Computed values

GaN(10-10) with OH on all top-layer Ga sites and H on all top-layer N sites, one per site, recoil ejection of Ga(OH) from the surface, kick along the outward normal to the group Ga(OH) as a whole, which has 3 Ga-N bonds to the surface and whose Ga lies 2.15 Å below the highest atom, 0.99 nm² cell at 0 K
functional: RPBE on r2SCAN geometries
remark: not checked against measurements
neutral Ga(OH) removal energy at frozen geometry: 5.83 eV

Al2O3 on (0001) GaN, N atom (bonded to 4 Ga at 1.88 to 2.10 Å; 2.5 Å from the defect's centre; 3.6 Å into the GaN from the interface at the Ga face (0001) of GaN) at a Ga vacancy (charge -3; 6.1 Å into the GaN from the interface at the Ga face (0001) of GaN) in a stack
functional: HSE06 hybrid DFT
remark: one small model of the interface; the glass has partly ordered
q_IAO(N) in the ground state: -0.91 e

amorphous InGaO_x (In/Ga = 1/2), O atom (bonded to 1 In and 2 Ga; 2.99 Å from the defect) at an O vacancy holding one H (charge -1; as H on metal; the missing O was bonded to 1 In and 2 Ga; nearest metals Ga at 1.5 Å, In at 1.6 Å, Ga at 2.3 Å, Ga at 3.3 Å and In at 3.4 Å)
functional: HSE06 on r2SCAN geometries
remark: such values missed their lab check; a learned potential made the glass; metals trap two of the electrons, and in HSE06 such forms are almost never as stable as charge +1
C_Q(¹⁷O): -4.62 MHz

4H-CSi [P63mc, no. 186], Ti_i, 4H polytype, charge +2, 2 unpaired electrons, no free-carrier scattering, 1e20 defects/cm³, averaged over directions
functional: PBEsol (partly with r2SCAN force constants) + T-matrix and Boltzmann transport
remark: the same calculation in r2SCAN missed its lab check on dopants that give free carriers; the defect's scattering is probably a little low; leaves out scattering by the defect's spin or reorientation; from a small supercell, whose images affect the defect strongly; the force constants are rough
200 K lattice thermal conductivity: 350 W/(m K)
400 K lattice thermal conductivity: 147 W/(m K)
600 K lattice thermal conductivity: 99.3 W/(m K)

β-Si3N4 [P63/m], P on N's site, 6h N site, charge -2, P relaxed off the site, no free-carrier scattering, 1e20 defects/cm³
functional: r2SCAN + T-matrix and Boltzmann transport
remark: this method missed its lab check on dopants that give free carriers; the defect's scattering is probably a little low; this method makes the pure crystal's conductivity far too high
300 K lattice thermal conductivity k_⊥c: 67.6 W/(m K)
κ_L ∥ c at 300 K: 108 W/(m K)

gas-phase ligand-exchange reaction W(CH3)Cl4 + Al(CH3)3 → W(CH3)2Cl3 + Al(CH3)2Cl
functional: ωB97X-D3(BJ)
reacting W-Cl bond length in reactant 1: 2.24 angstrom
Mayer bond index for the W-Cl bond that reacts in the first reactant: 1.20
Hirshfeld atomic charge on tungsten in reactant 1: 0.53 e
Al–C bond length (reacting bond, second reactant): 1.96 angstrom
Mayer bond order of the reacting Al-C bond in the second reactant: 1.05
Hirshfeld charge of the aluminum atom in the second reactant: 0.59 e

CuInP2S6-type AgAlP2Se6 monolayer, relaxed from a polar start, dipole pointing up
functional: r2SCAN+rVV10
remark: not checked against measurements; it has no polar well
Ag–Se bond length for Ag in 6-fold coordination: 2.86 angstrom
Al–Se bond length for Al in 6-fold coordination: 2.58 angstrom

gas-phase dissociative ionization e⁻ + FeCpMe(CO)2 → FeMe(CO)2⁺ + Cp + 2 e⁻
functional: PBE0-D3(BJ)//ωB97X-D3(BJ)
remark: not checked against measurements; a ground state's spin is unsure
thermodynamic energy threshold E_thr at 0 K: 10.55 eV

the aqueous cleavage of the Sn-O bond of Sn(OH)3-OSn(OH)3 (a cluster model of SnO2) by HF2⁻, 6 further explicit waters, etchant at 1 mol/L, a path on which the metal first binds the new group
functional: PBE0-D3(BJ)/SMD//B3LYP-D4
remark: this method missed its lab check; includes the metal's uptake of water; the metal may hold too few waters; forms with a further bridge, which can be much lower, were left out
relative Gibbs energy of the pre-reactive complex (25 °C, separated reactants as zero): -106.5 kJ mol⁻¹
ΔG_TS1 referenced to the separate reactants (Sn–F bond making and H transfer, T = 25 °C): -60.6 kJ mol⁻¹
ΔG(INT1) at 25 °C relative to separated reactants (scissile bond intact, incoming non-water ligand coordinated to the metal): -115.8 kJ mol⁻¹
G_rel(TS2) at 25 °C (Sn–F bond making, isolated reactants = 0): -80.6 kJ mol⁻¹
ΔG of the second intermediate vs. separated reactants (bond intact, new ligand other than H2O on the metal, 25 °C): -142.4 kJ mol⁻¹
G(TS3, H transfer) − G(isolated reactants) at 25 °C: -90.4 kJ mol⁻¹

gaseous NbMe, name: methylniobium
functional: binary-encounter-Bethe (BEB) theory on G0W0 levels//ωB97X-D3(BJ)
remark: not checked against measurements
total ionisation cross section σ_ion for 50 eV electrons: 11.3 Å²
total ionisation cross section σ_ion for 70 eV electrons: 11.2 Å²
total ionisation cross section σ_ion for 100 eV electrons: 10.5 Å²
total ionisation cross section σ_ion for 200 eV electrons: 7.89 Å²
total ionisation cross section σ_ion for 500 eV electrons: 4.47 Å²
total ionisation cross section σ_ion for 1000 eV electrons: 2.67 Å²

F at the Σ9 (114)[1-10] symmetric tilt grain boundary in bcc W, interstitial, 2.35 solute atoms per nm²
functional: r2SCAN + Landauer transport
remark: this method missed its lab check on pure metals' clean boundaries; the functionals differ widely on the added resistance; may not be converged
impurity-induced excess boundary resistance (resistance × area): 0.41 fΩ m²
area-specific resistance: 1.73 fΩ m²
electron reflection coefficient R (mean): 60.1 %
area-normalised Landauer conductance, G/A: 0.3468 ×10¹⁵ S/m²

Si0.5Ge0.5(100)-(2×1), with one H on each dimer atom, C atom (bonded to 2 H, and to Si and Ge of the surface) of intact adsorbed CH2, coverage 0.82 per nm²
functional: r2SCAN+rVV10
remark: one random arrangement of the alloy; partly dissociated, with a bond stretched by over 18%; at best metastable, as a reacted form is lower; a bond of the surface opens
interatomic distance between bonded C and H atoms: 1.10 angstrom
C–Si(surf) bond length: 1.89 angstrom
C–Ge(surf) bond length: 1.99 angstrom
height relative to the topmost heavy atom of the surface before adsorption: 1.0 angstrom

H adatom on Si-precovered (6.1 per nm²), Si-terminated CoSi2(111), 1.49 nm² cell
functional: rev-vdW-DF2
remark: this method missed its lab check on clean surfaces; the surface itself rearranges
ΔE_form, H2(g) reference: -0.56 eV

HfN [Fm-3m], (111) surface, 15.7 Å slab, with a stepped cut in a cell of 3.20 × 5.54 Å, for the N atom 2.34 Å below the outermost atom
functional: r2SCAN meta-GGA
remark: r2SCAN probably overstates the clean faces' magnetism
net Bader charge: -1.89 e
nearest N–Hf separation: 2.25 angstrom

the aqueous cleavage of the Si-O bond of Si(OSiH3)2(CH3)-OSiH3 (a cluster model of a low-k organosilicate) by HF with H3O⁺, 3 further explicit waters, etchant at 1 mol/L, its parts already together, associative path
functional: DLPNO-CCSD(T)/CBS//B3LYP-D4 plus ωB97M-V/SMD solvation
remark: this method missed its lab check
relative Gibbs energy of the pre-reactive complex (25 °C, separated reactants as zero): 34.7 kJ mol⁻¹
Gibbs activation energy ΔG‡ of TS1 measured from the separate reactants (2 H transfers with formation of the Si-F bond, 25 °C): 95.8 kJ mol⁻¹
Gibbs free energy at 25 °C of adduct intermediate Int1 referenced to the infinitely separated reactants: 93.1 kJ mol⁻¹
ΔG(separated reactants → adduct Int2) at 25 °C: 62.3 kJ mol⁻¹
product-complex free energy at 25 °C, referenced to the free reactants: 21.6 kJ mol⁻¹

hydroxylated α-Al2O3(0001) termination with 15.3 μ-OH/nm², Zn atom (bonded to 3 O of the surface) of the adsorbed product of the step O-H* + O-ZnEt* → (O)2Zn* + C2H6 (earlier: ZnEt2 binds at O-H and loses Et as C2H6), coverage 0.73 per nm²
functional: r2SCAN ΔSCF on r2SCAN+rVV10 geometries
remark: its lab check passed, but had no case like this; its calibration, in a metal, may not carry over; the product may have lower forms
Zn 2p3/2 binding energy (referenced to the vacuum level of the adsorbate-free surface, calibrated to one measured line): 1025.78 eV

gaseous Cr(CO)4(OH2), name: aquatetracarbonylchromium
functional: ωB97M-V without VV10//ωB97X-D3(BJ)
remark: not checked against measurements
static isotropic electronic polarizability α_iso: 15.4 Å3

GaInO4Zn [R3m, no. 160], Se_O, ordered model, (1 Ga + 3 Zn)-coordinated O site, neutral
functional: r2SCAN + T-matrix
remark: not checked against measurements; the real, disordered material conducts heat much less well
ν_res, lowest resonant scattering frequency of phonons, sharp or broad, from phase shifts: 2.2 THz

AlN2Ti [I41/amd, no. 141], Cr_i, an ordered alloy
functional: RPBE on r2SCAN geometries
remark: not checked against measurements
dissolution energy of Cr, referenced to bulk Cr: 7.82 eV

enol acetylacetone adsorbed on clean Nb(110), coverage 0.81 per nm², intact
functional: vdW-DF2
remark: the same calculation in r2SCAN+rVV10 missed its lab check; at best metastable, as a reacted form is lower in r2SCAN+rVV10
adsorbate binding energy E_b (more negative = stronger binding): -1.86 eV

adsorbate-free zinc-blende ZnS(110) surface, etch step Cl2(g) → Cl (on 1 S) + Cl (on 1 Zn) (Cl2 breaking its Cl-Cl bond), 1.22 nm² cell
functional: rev-vdW-DF2//r2SCAN+rVV10
remark: not checked against measurements
adsorption energy of the reactant in the initial state, negative when bound: -0.41 eV
reaction energy relative to the separated reactants: -0.88 eV

Si3N4/Si(001), Si atom (bonded to 4 Si at 2.30 to 2.48 Å; 3.5 Å from the defect's centre; 2.6 Å into the Si from the interface) at an N dangling bond (backed by two Si) with added H (charge +2; 0.1 Å into the amorphous Si3N4 from the interface) in a stack
functional: HSE06 ΔSCF
remark: atoms' shifts narrowly missed their lab check; one small model of the interface; includes a wider rearrangement of the stack; the frozen core made Si's shifts 12% too large in test molecules
ΔBE (Si 2p, same atom, with defect minus without): 0.86 eV

cubic Y2O3 [Ia-3], N on O's site next to Si on Y's site, charge 0, on the Y site with 6 O at 2.25 to 2.33 Å, atom: O with 1 Si at 1.73 Å and 3 Y at 2.43 to 2.47 Å, 1.7 Å from the defect
functional: r2SCAN ΔSCF
remark: such values missed their lab check
O 1s core-level binding energy shift from the defect-free crystal: 0.88 eV
initial-state O 1s binding-energy shift with respect to the pristine crystal: 0.60 eV
ΔE_B(O 1s) due to final-state effects (vs. the pristine host): 0.28 eV

aqueous cleavage of the Si-Si bond of Si(NH2)3-SiH3 (a cluster model of silicon-rich nitride) by water, 3 further explicit waters, in pure water, an alternative to the lowest path found, associative path
functional: LC-ωPBE-D3(BJ)/SMD//B3LYP-D4
remark: this method missed its lab check
activation free energy at 25 °C (largest rise from the reactants or any earlier minimum): 79.0 kJ mol⁻¹

amorphous oxide with a metal composition of In:Ga:Zn = 2:3:1, In atom (bonded to 6 O; 3.89 Å from the defect) at an O vacancy with one H 2.9 Å away (charge -1; as H on metal; the missing O was bonded to 1 In and 2 Ga; the metals nearest to the vacant site are Ga at 1.4 Å, Ga at 1.6 Å, In at 2.2 Å, Ga at 2.8 Å and Ga at 3.5 Å)
functional: r2SCAN meta-GGA
remark: not checked against measurements; a learned potential made the glass; metals trap two of the electrons, and in HSE06 such forms are almost never as stable as charge +1; without the cell's charged background, about 0.2 eV higher per unit of positive charge; with the core hole its sign may differ
In 1s XPS binding energy shift (initial-state approximation) referenced to the mean of all In sites in the defect-free film: -0.53 eV
defect-induced initial-state shift in the In 1s binding energy of the same atom: -0.02 eV

amorphous oxide with a metal composition of In:Ga:Zn = 10:1:1, O atom (bonded to 3 In and 1 Ga; 3.91 Å from the defect) at an O vacancy (charge +2; the missing O was bonded to 2 In and 1 Ga; nearest metals Ga at 2.1 Å, In at 2.4 Å, In at 2.4 Å, Zn at 2.9 Å and In at 3.5 Å)
functional: LAK on r2SCAN geometries
remark: such values missed their lab check; a learned potential made the glass
C_Q(¹⁷O): -2.19 MHz

NF3 adsorbed on bare MgO(100), coverage 0.71 per nm², intact
functional: rev-vdW-DF2//r2SCAN+rVV10
remark: not checked against measurements; at best metastable, as a reacted form is lower in r2SCAN+rVV10
adsorbate binding energy E_b (more negative = stronger binding): -0.22 eV

an extra In atom in densified amorphous SiO2, charge +2, Fermi level at mid-gap, mean over cells' lowest sites
functional: r2SCAN+rVV10 on r2SCAN geometries
remark: not checked against measurements; the glass is a bond-switching model
E_sol (ref. bulk In): 3.11 eV
solution energy relative to a free In atom: 0.46 eV

RuCl2(CO)3(ads) → RuCl(CO)3(ads) + Cl(ads) on Al-terminated RuAl(100), CH3-precovered at 5.6 nm⁻², 1.07 nm² cell
functional: harmonic transition-state theory on RPBE//rev-vdW-DF2
remark: the layer rearranges into a higher form than its reference, and a lower one may exist; may be too fast, as any rise to the separated fragments isn't counted
log10 of the rate constant of the forward reaction in s⁻¹ at 200 °C: 4.5
log10 of the rate constant of the forward reaction in s⁻¹ at 300 °C: 5.9
log10 of the rate constant of the forward reaction in s⁻¹ at 400 °C: 6.9

amorphous oxide with a metal composition of In:Ga:Zn = 2:2:1, O atom (of a hydroxyl; neighbours Ga at 1.87 Å (which has 4 O), Ga at 2.05 Å (5 O); H at 0.997 Å; 1.0 Å from the defect) at interstitial H (charge +1; as a hydroxyl; nearest metals Ga at 2.2 Å, Ga at 2.5 Å, Ga at 2.7 Å, In at 2.8 Å and Ga at 3.3 Å), 1 eV broadening, energy scale calibrated to ZnO's measured peak
functional: r2SCAN with half a core hole
remark: not checked against measurements; a learned potential made the glass
O K-edge absorption cross section at the 1st of 3 peaks: 1.06 Mb
O K-edge XANES peak height (absolute cross section, 2nd of 3 peaks): 1.09 Mb
O K-edge XANES intensity at the top of peak 3 of 3 (as a cross section): 1.31 Mb

Al2O3 on (0001) Al0.25Ga0.75N, O atom (bonded to 2 Al at 1.82 to 1.83 Å and 1 Ga at 1.95 Å; 2.5 Å from the defect's centre; 1.0 Å into the amorphous Al2O3 from the interface at the Ga face (0001) of Al0.25Ga0.75N) at an O vacancy (charge +1; spin moment 1 μB; 3.0 Å into the amorphous Al2O3 from the interface at the Ga face (0001) of Al0.25Ga0.75N) in a stack
functional: PBEsol ΔSCF on HSE06 geometries
remark: atoms' shifts narrowly missed their lab check; one small model of the interface; the glass has partly ordered; the mean of any spin-split line
ΔBE (O 1s, same atom, with defect minus without): 0.50 eV

clean Ir(100) surface after uptake of 6.8 S atoms/nm², reaction 1/2 S2(g) → S(surface), 1.18 nm² cell
functional: rev-vdW-DF2//r2SCAN+rVV10
remark: r2SCAN+rVV10 missed its lab check
average reaction energy from zero to this coverage: -3.32 eV
interval-averaged reaction energy (coverage from 3.4/nm² to the current coverage): -3.09 eV